Computed values

Task: estimate the SevenNet-l3i5 (machine-learned potential) result for CsRbHCl [R3m, no. 160] (remark: without LO-TO splitting).
Answer: highest-frequency Γ mode without LO–TO splitting 564 1/cm

Task: estimate the SG4 result for Cs2SrSn2Se4 [C2/m] (remark: without LO-TO splitting).
Answer: highest-frequency Γ mode without LO–TO splitting 203 1/cm

Task: estimate the PET-OMat-S (machine-learned potential) result for Zr2Co2Al [P4/mbm] (remark: without LO-TO splitting).
Answer: highest-frequency Γ mode without LO–TO splitting 264 1/cm

Task: estimate the PET-OMat-S (machine-learned potential) result for Ti5Sb3 [I4/mcm, no. 140] (remark: without LO-TO splitting).
Answer: highest-frequency Γ mode without LO–TO splitting 296 1/cm

Task: estimate the PET-OMat-S (machine-learned potential) result for TiRuRhZn [F-43m, no. 216] (remark: without LO-TO splitting).
Answer: highest-frequency Γ mode without LO–TO splitting 209 1/cm

Task: estimate the MACE-MPA-0 (machine-learned potential) result for KNaCu2Te2 [P-3m1, no. 164] (remark: without LO-TO splitting).
Answer: highest-frequency Γ mode without LO–TO splitting 177 1/cm

Task: estimate the PBEsol result for Ba3In4Ge2 [C2/m, no. 12] (remark: without LO-TO splitting).
Answer: highest-frequency Γ mode without LO–TO splitting 167 1/cm

Task: estimate the SevenNet-0 (machine-learned potential) result for KIBr2 [R-3m, no. 166] (remark: without LO-TO splitting).
Answer: highest-frequency Γ mode without LO–TO splitting 158 1/cm

Q: What does PBEsol give for RhSbO4 [P2_1/c, no. 14] (remark: without LO-TO splitting)?
A: The highest-frequency Γ mode without LO–TO splitting is 708 1/cm.

Task: estimate the PET-OMat-S (machine-learned potential) result for CoPt4Pd [P4/mmm, no. 123] (remark: without LO-TO splitting).
Answer: highest-frequency Γ mode without LO–TO splitting 232 1/cm

Task: estimate the PET-OMat-S (machine-learned potential) result for Ti3Au4 [I4/mmm, no. 139] (remark: without LO-TO splitting).
Answer: highest-frequency Γ mode without LO–TO splitting 278 1/cm

Task: estimate the PBEsol result for Pb3Sn2SeTe4 [Imm2, no. 44] (remark: without LO-TO splitting).
Answer: highest-frequency Γ mode without LO–TO splitting 125 1/cm